Computed values

crystal	space group	case	functional	remark	result
PtCoO₂ delafossite	-	tantalum atom occupying a platinum lattice site, substitution level 1/7	optB88-vdW	-	N(E) within ~0.4 eV of E_F 0.431 states/eV per atom
Ta3Sn	Pm-3n	La substituting for Ta, 1 in 24	GGA-PBEsol	-	N(E) within ~0.4 eV of E_F 0.952 states/eV per atom
VSnS₄	P2/c	-	r2SCAN+D3(BJ)	-	N(E) within ~0.4 eV of E_F 0.224 states/eV per atom; degree of spin polarisation around E_F 91.19 %; maximum atom-resolved spin moment 1.072 Bohr magnetons
CaSc2Cu9	C2/m	neutral Sc-on-Cu antisite (site 3 of 3), 36-atom cell	HSE06 hybrid DFT	doubtful: the k-mesh, or the interpolation on it, may be too coarse	N(E) within ~0.4 eV of E_F 0.469 states/eV per atom
Zr5AlC2	P-6m2	neutral C vacancy, 32-atom cell	GGA-PBEsol	-	N(E) within ~0.4 eV of E_F 0.702 states/eV per atom
Zr2TiAl3	P63/mmc	neutral Ti vacancy, 36-atom cell	HSE06 hybrid DFT	doubtful: the average over energy may be far from the value at the Fermi level itself, and can even change the other way	N(E) within ~0.4 eV of E_F 0.552 states/eV per atom
TbC₃O₆H₃	R3m	nitrogen atom occupying an oxygen lattice site (3-fold site), 16.7% N substitution	PBEsol+SOC	-	N(E) within ~0.4 eV of E_F 0.519 states/eV per atom; total magnetic moment per cell 6.498 Bohr magnetons; maximum atom-resolved spin moment 5.964 Bohr magnetons; maximum absolute site-resolved orbital moment m_orb 1.116 Bohr magnetons
Ti4NbVSi4	P4/m	-	DFT-LDA	-	N(E) within ~0.4 eV of E_F 0.586 states/eV per atom
Sc₄BiS₂	P2₁/m	lead atom occupying a bismuth lattice site, substitution level 1/4	mBEEF	-	N(E) within ~0.4 eV of E_F 0.561 states/eV per atom
La4PTe3	C2/m	-	rMS-RPBEl	-	N(E) within ~0.4 eV of E_F 0.496 states/eV per atom
Hf₂NbGe₂	P4/mbm	-	optB88-vdW	-	N(E) within ~0.4 eV of E_F 0.501 states/eV per atom
hexagonal ZrO	-	-	HSE06 hybrid DFT	-	N(E) within ~0.4 eV of E_F 0.026 states/eV per atom
Mg₂FeO₄	I4₁/amd	neutral nitrogen interstitial defect, 28-site supercell	GGA-PBEsol	-	N(E) within ~0.4 eV of E_F 0.333 states/eV per atom; degree of spin polarisation around E_F 37.41 %; total magnetic moment per cell 17.47 Bohr magnetons; maximum atom-resolved spin moment 3.548 Bohr magnetons
MgPrPtIn₃	Pmma	-	MVS	-	N(E) within ~0.4 eV of E_F 0.453 states/eV per atom; degree of spin polarisation around E_F 63.83 %; maximum atom-resolved spin moment 2.143 Bohr magnetons
MnNiZn₆	P4/mmm	-	r2SCAN+rVV10	-	N(E) within ~0.4 eV of E_F 0.327 states/eV per atom; degree of spin polarisation around E_F -8.02 %; maximum atom-resolved spin moment 3.607 Bohr magnetons
Mg₅Ni	P-62m	platinum atom occupying a nickel lattice site, substitution level 1/6	LAK	-	N(E) within ~0.4 eV of E_F 0.411 states/eV per atom